Simulation summary

Calculations on Ni₁ on 3% biaxially strained (tensile) monolayer WSe2 with r2SCAN+rVV10 (remark: this method missed its lab check on metal adatoms; the adatom is metastable, as it's lower once it enters or rearranges the surface) yield an E_b of the adatom relative to the free atom (negative = bound) of -2.746 eV.